First-principles data

We ran r2SCAN+rVV10 on the reaction Fe* + 2 Cl* + 2 NH3(g) → Fe vacancy + FeCl2(NH3)2(g) at a top Fe atom (originally bonded to 5 Cl) on FeCl2 surface with (10-14) orientation (periodic surface cell, 1.50 nm² in area) (remark: not checked against measurements; includes a rearrangement of the surface; the vacancy's form may be peculiar to r2SCAN+rVV10) and found that its energy of the overall reaction per atom removed is 0.23 eV.
When the transition state for gas-phase oxidative addition of SiH4 to Ir(CH2CHCH2)(CO)2 to give IrH(CH2CHCH2)(SiH3)(CO)2 (singlet PES) is calculated with ωB97X-D3(BJ), the imaginary frequency ν‡ (absolute value) is 137 cm-1 and the sum of Hirshfeld atomic charges Σq over the fragment from reactant 1 is 0.03 e.
When the loss of one O atom from adsorbed HCOOH to the Mo(321) surface, leaving CHOH* and O*, at a N(CH3)2 precoverage of 3.6 per nm² (slab area 1.11 × 10⁻¹⁴ cm² per cell) is calculated with harmonic transition-state theory on rev-vdW-DF2 (remark: this method missed its lab check on clean surfaces' barriers; any barrier to entering the layer is left out), the log10 of the reactive sticking coefficient at 300 °C, neglecting site blocking by the layer is 0.0.
When a regular Si-O bond near the interface of SiO2 on the polar faces of 4H-SiC (model 3) (0.2 Å into the amorphous SiO2 from interface 1, the Si face, (0001), of 4H-SiC against SiO2, total charge 0, reaction: Si-O + H2O → Si-OH + H-O) is calculated with r2SCAN+rVV10 (remark: one path at one site in one model; not checked against measurements), the energy difference between final and initial states, E_f − E_i is -0.17 eV.
We ran B2GP-PLYP-D3(BJ)//ωB97X-D3(BJ) on the gas-phase dissociative ionization e⁻ + TeMe(NHtBu) → Te(NHtBu)⁺ + CH3 + 2 e⁻ (remark: not checked against measurements; a ground state's spin is unsure) and found that its thermochemical reaction threshold ΔE(0 K) is 9.49 eV.
When initially bare W(110), after adsorbing 10.6 S per nm² (0.85 nm² cell) is calculated with r2SCAN+rVV10 (remark: from a provisional projection), the initial-state average ICOHP of the back bonds to W left unbroken, for surface W that gains 2 added S neighbors is -2.60 eV and the final-state average ICOHP of the unbroken back bonds to W of surface W atoms having 2 added S neighbors is -2.43 eV.
We ran RPBE//rev-vdW-DF2 on the surface reaction N2H4(ads) + Cl(ads) → NH2NH(ads) + HCl(ads) on Ru(0001) bearing 5.9 preadsorbed Cl per nm² (slab area 1.02 × 10⁻¹⁴ cm² per cell) (remark: not checked against measurements) and found that its reaction energy E_rxn, non-interacting separate adsorbates is 0.98 eV.
When Ni(CH2CHCH2)Cp adsorbed on Al/Ni-terminated NiAl(110) precovered with 3.0 (Cp) per nm² (slab area 1.64 × 10⁻¹⁴ cm² per cell) is calculated with RPBE//rev-vdW-DF2 (remark: the same calculation in rev-vdW-DF2 missed its lab check on clean surfaces; the clean surface's cell may differ in width), the change in adsorption energy relative to the clean surface (positive = weaker binding) is 0.20 eV.
When the reaction SiH2Cl2(g) → SiHCl2* + H* (dissociative adsorption; SiHCl2 goes to the Sn atom and H to the Ge atom) at the two atoms of one dimer (bare Ge and bare Sn) on Ge(001)-(2×1):H surface, apart from the reacting sites (slab model with a 2.56 nm² lateral cell) is calculated with r2SCAN+rVV10 (remark: not checked against measurements), the E_ads of the unreacted molecule (negative = bound) is -0.44 eV and the energy change from the separated reactants to the product, at the best site located is -1.52 eV.
When the N_{i} defect in w-AlN (total magnetic moment 1 μB for q = 0 and 0 μB for q = -1) is calculated with HISS (remark: such barriers missed their lab check, and real ones can be far lower), the classical barrier for hole capture at charge state -1 (configuration-coordinate diagram) is 1.53 eV and the hole capture barrier from Marcus theory (initial charge state -1) is 0.60 eV.
When a free-standing (001) slab of polar orthorhombic (Pca21) Hf0.5Zr0.5O2 with 6 cation layers (c as polar axis, alternating Hf and Zr planes, 1×2 cell, positive face terminated by 2 OH⁻ and negative face by 2 H⁺, 1 Mg for Hf with 1 O vacancy per cell of 53 Å², dopants in the outermost cation layer on the negative side) is calculated with one-shot HSE06 on r2SCAN+rVV10 orbitals and geometries (remark: not checked against measurements; includes a lasting rearrangement of the host; sensitive to the arrangement of H; the k-mesh can miss a band edge), the ionization potential E_vac − E_VBM at the positively polarized surface is 7.43 eV, the ionization energy (IE) at the face with negative polarization charge is 6.43 eV, the electron affinity (positive polarization face) is 2.19 eV, the χ (P⁻ surface) is 1.19 eV and the calculated energy band gap (counting any surface states) is 5.2 eV.
We ran PBEsol on rescaled r2SCAN geometries on argon trapped by the ruthenium vacancy in tetragonal RuO2 in P4_2/mnm, no. 136 (Ar adjacent to 6 O, incl. Ru vacancy formation, μ_Ar from Ar(g), μ_Ru from pure Ru) (remark: not checked against measurements; run without spin, though r2SCAN would give the crystal moments) and found that its solution energy without ZPE correction is 6.45 eV and its heat of solution with the ZPE correction calculated in r2SCAN is 6.50 eV.
When the reaction Hf(N(CH3)2)4(g) + SiH2Cl2(g) → HfSi(s) + 4 CH3NCH2(g) + 2 H2(g) + 2 HCl(g) is calculated with optB88-vdW//rev-vdW-DF2 (remark: this method missed its lab check, putting depositions too far uphill), the ΔE_rxn (electronic) is 6.82 eV, the Gibbs reaction energy at 200 °C, all gases at 1 bar each is 2.25 eV, the Gibbs reaction energy at 300 °C, all gases at 1 bar each is 1.45 eV and the Gibbs reaction energy at 400 °C, all gases at 1 bar each is 0.64 eV.
When a C_{O}-S_{O} pair in monoclinic Ga2O3 (charge +1, spin 1/2, on the O site with 3 Ga at a mean 1.91 Å and the O site with 3 Ga at a mean 1.91 Å, about C1 symmetry, nucleus: Ga with 3 O at 1.80 to 1.82 Å and 1 S at 2.23 Å, 3.14 Å from the atom with the most spin) is calculated with DD-PBE0 on HSE06 geometries (remark: this charge is never the stable one), the ⁶⁹Ga quadrupole coupling constant is 29.8 MHz and the ∫(ρ↑ − ρ↓) dV over the atom's Voronoi cell is 0.009 electrons.
We ran r2SCAN+rVV10//rev-vdW-DF2 on H2O(ads) → OH(ads) + H(ads) on MeCp-covered Ir(211) (1.6 MeCp/nm²) (slab area 1.82 × 10⁻¹⁴ cm² per cell) (remark: not checked against measurements) and found that its reaction energy E_rxn, non-interacting separate adsorbates is -0.87 eV.
We ran HSE06 on a Cl_{C}-Ti_{Si} pair in 4H-SiC (4H polytype, charge +1, spin 1, on the quasi-cubic site of C and the quasi-cubic site of Si, about Cs symmetry, nucleus: Si with 4 C at 1.87 to 1.90 Å, 4.8 Å from the atom with the most spin, mean of 2 alike) (remark: the ground state is unsure; the isotropic part lacks core polarization) and found that its smallest-magnitude principal value of the ²⁹Si hyperfine tensor is -13.7 MHz, its intermediate-magnitude principal value of the ²⁹Si hyperfine tensor is -13.9 MHz and its ²⁹Si A-tensor eigenvalue of greatest magnitude is -16.1 MHz.
We ran PBEsol ΔSCF on r2SCAN+rVV10 geometries on an O atom (in ClHOTi; bonded to H and Ti; accepting an H bond from O, donating an H bond to O) of the adsorbed product of the step (O)2TiCl2* + H2O → (O)2TiCl(OH)* + HCl (earlier: TiCl4 binds at O-H and loses Cl as HCl, then the grafted group loses Cl as HCl to another O-H) on hydroxylated anatase TiO2(001) slab with 4.7 terminally bound OH per nm² of surface (adsorbate coverage of 0.78 per nm²) (remark: not checked against measurements; the real surface's full reconstruction is left out; the product may have lower forms) and found that its O 1s core-level shift with respect to O bound to 2 H atoms in gaseous H2O is -3.06 eV.
When the aqueous cleavage of the Ge-H bond of Ge(GeH3)3-H (a cluster model of germanium) by water (helped by NH3) (3 further explicit waters, etchant at 1 mol/L, direct path with no adduct) is calculated with ωB97M-V/C-PCM//B3LYP-D4 (remark: this method missed its lab check; ωB97M-V's barriers for Ge and SiGe are far above those from measured etch rates), the largest free energy barrier at 25 °C measured from the reactants or any preceding minimum is 159.2 kJ/mol and the log10 of the per-bond transition state theory rate in s⁻¹ at 25 °C in 1 M etchant is -15.1.
We ran r2SCAN on an O atom (bonded to 3 In and 1 Ga; 3.53 Å from the defect) at interstitial H (charge -1; as a hydroxyl; nearest metals In at 2.5 Å, In at 2.6 Å, Ga at 2.6 Å, In at 2.6 Å and In at 2.8 Å) in amorphous In-Ga-Zn oxide (In:Ga:Zn = 3:2:1) (remark: not checked against measurements; a learned potential made the glass; it may ionize in a larger cell; metals trap two of the electrons, and in HSE06 such forms are almost never as stable as charge +1; without the cell's charged background, about 0.2 eV higher per unit of positive charge; with the core hole its sign may differ) and found that its initial-state O 1s core-level shift (CLS) from the mean O binding energy in the defect-free film is -0.15 eV and its initial-state O 1s core-level shift (CLS) from the same atom's binding energy in the pristine structure is -0.15 eV.
When oxygen vacancy near the Al2SiO5/GaN(0001) interface (5.0 Å into the amorphous Al2SiO5 from interface 1, the Ga face, (0001), of GaN against Al2SiO5, total charge 0, reaction: the O vacancy + H2 → 2 H on its cations) is calculated with r2SCAN + transition-state theory with a kT/h prefactor (remark: one path at one site in one model; may include a change elsewhere in the stack; not checked against measurements), the decadic logarithm of the forward rate constant in 1/s, corrected for zero-point energy, at 125 °C is -9.0, the decadic logarithm of the forward rate constant in 1/s, corrected for zero-point energy, at 400 °C is 0.2, the log10 of the backward rate constant in s⁻¹, including ZPE correction, at 125 °C is -16.3 and the log10 of the backward rate constant in s⁻¹, including ZPE correction, at 400 °C is -4.1.
When an ordered monolayer of the carboxylic acid C9H18O2 (R-COOH → RCOO* + H*, R = octyl, H* on a surface anion) on pristine GaN(10-10) (coverage 3.04 molecules nm⁻², 1 per surface cell) is calculated with optB88-vdW on rev-vdW-DF2 geometries (remark: not checked against measurements), the reaction energy per molecule relative to the uncoated surface and gas-phase molecules (negative = favorable) is -4.36 eV.
We ran B3LYP-D4/C-PCM on the second transition state in the aqueous cleavage of the Si-H bond of Si(SiH3)(OH)2-H (a cluster model of silicon) by HF with H3O⁺ (3 further explicit waters, etchant at 1 mol/L, its parts already together, associative path; at this point: Si-H breaks and 2 H transfers) and found that its silicon–hydrogen separation along the bond to the leaving group is 1.734 Å and its imaginary frequency (absolute value) is 894 cm-1.
We ran r2SCAN on r2SCAN+rVV10 geometries on the reaction Ti-O + NH3 → Ti-NH2 + H-O of one molecule with one Ti-O bond in non-crystalline SrTiO3 (at one 1.98 Å bond picked for a low transition state and for a low product, with the attacked Ti bonded to 5 O, and the leaving O to 3 Ti and 1 Sr at angles of 96°, 107° and 156° to the bond) (remark: the same calculation in r2SCAN+rVV10 missed its lab check on reaction energies; a learned potential made the glass; other bonds change too; the search is unsure in glasses with a metal; the attacked bond doesn't fully break) and found that its reaction energy ΔE referenced to the isolated molecule and the bare glass, negative if favorable is 0.22 eV.
We ran r2SCAN molecular dynamics on a recoiling B atom in BN (hexagonal BN structure, bonded to 3 N, 192-atom cell at 0 K, at r2SCAN+rVV10's lattice, kicked along [-1 0.31 0.69 0.57], 47° from pointing at a bonded neighbour, on a line that passes 0.8 Å from the N atom 4.0 Å ahead, one trajectory after a recoil of 42.8 eV) and found that its kinetic energy of the primary knock-on atom at 2.04 fs is 37.74 eV, its kinetic energy of the primary knock-on atom at 3.29 fs is 33.48 eV, its kinetic energy of the primary knock-on atom at 4.62 fs is 31.29 eV, its kinetic energy of the primary knock-on atom at 6.97 fs is 27.90 eV, its kinetic energy of the primary knock-on atom at 10.51 fs is 22.96 eV and its kinetic energy of the primary knock-on atom at 15.06 fs is 5.00 eV.
When lone rhenium atom on a free-standing one-layer h-BN membrane with a 21.8° pentagon/heptagon tilt grain boundary of the N-N bonded type is calculated with rev-vdW-DF2 on r2SCAN+rVV10 geometries (remark: the same calculation in r2SCAN+rVV10 missed its lab check), the adsorption energy at the most stable site, relative to the isolated atom (positive = bound) is 2.41 eV and the energy change from an adatom on the pristine sheet to the most stable site is -2.22 eV.
We ran LAK on r2SCAN geometries on an O atom (bonded to 3 Zn; 3.44 Å from the defect) at interstitial H (charge -1; as a hydroxyl; nearest metals Ga at 2.3 Å, Zn at 2.5 Å, Ga at 2.7 Å, Zn at 2.8 Å and Ga at 2.9 Å) in amorphous Ga-Zn-O with Ga:Zn = 2:1 (remark: such values missed their lab check; a learned potential made the glass; metals trap two of the electrons) and found that its ¹⁷O QCC (C_Q) is 5.22 MHz.
We ran r2SCAN+rVV10 on r2SCAN geometries on amorphous GeSe with one added Ag atom (in charge state +1, mean value across supercells) (remark: not checked against measurements; a learned potential made the glass) and found that its barrier for 10 Å migration out of its deepest site is 0.55 eV.
When cobalt grain-boundary diffusion along the CSL Σ5 (310)[001] symmetric tilt boundary in face-centred cubic copper is calculated with r2SCAN (remark: this method missed its lab check), the relative stability of substitutional Co (energy above the lowest-energy Co state there) is 0.00 eV, the substitutional cobalt–copper vacancy pair energy relative to the most stable cobalt state there is 0.69 eV and the relative energy of the Co interstitial or interstitialcy, referenced to the most stable Co state there is 0.31 eV.
When Pb on Cu's site in Cu2O in Pn-3m (with the pure elements as reservoirs) is calculated with r2SCAN with HSE06 band edges (remark: not converged with the cell's size; not checked against measurements), the defect formation energy at mid-gap is 0.45 eV and the most stable charge state with the Fermi level at midgap is 1 e.
When an O atom (bonded to 3 Al at 1.74 to 1.88 Å; 2.5 Å from the defect's centre; 2.0 Å into the amorphous Al2O3 from the interface) at an O vacancy (charge +2; 0.1 Å into the amorphous Al2O3 from the interface) in a stack of amorphous Al2O3 with an amorphous HfO2 overlayer is calculated with r2SCAN ΔSCF on HSE06 geometries (remark: atoms' shifts narrowly missed their lab check; one small model of the interface; includes a wider rearrangement of the stack; atoms move off their sites; a lower structure may be missing), the core-level shift (CLS) of O 1s from its mean binding energy inside the pristine (defect-free) amorphous Al2O3 is 0.60 eV.
We ran r2SCAN molecular dynamics on one impact of a neutral 25 eV H atom on F-bearing amorphous Al2O3, rearranged (polar angle 0°, aim 0.1 Å from highest Al, trajectory clearing F at 1.3 Å above the top by 0.84 Å and Al at the top by 0.10 Å, T_slab = 0 K, depth origin at the host's highest atom, positive downward) (remark: one trajectory, not a mean; a learned potential made the glass) and found that its distance of the incident particle from the nearest target atom 0.1 fs into the simulation is 2.84 Å, its distance of the incident particle from the nearest target atom 1 fs into the simulation is 2.24 Å, its distance of the incident particle from the nearest target atom 2 fs into the simulation is 1.68 Å, its distance of the incident particle from the nearest target atom 2.9 fs into the simulation is 1.18 Å, its distance of the incident particle from the nearest target atom 3.8 fs into the simulation is 0.89 Å and its distance of the incident particle from the nearest target atom 4.9 fs into the simulation is 0.91 Å.
When an F atom (in F5W; bonded to W, and to Mg of the surface; one of 3 alike) of the adsorbed product of the step WF6 → WF5* + F* on clean MgO(100) surface (adsorbate coverage of 0.71 per nm²) is calculated with r2SCAN+rVV10 (remark: the product may have lower forms), the d(F–W) is 2.00 Å, the F(adsorbate)-Mg(surface) bond distance is 2.02 Å and the perpendicular height above the outermost heavy atom of the adsorbate-free substrate is 2.1 Å.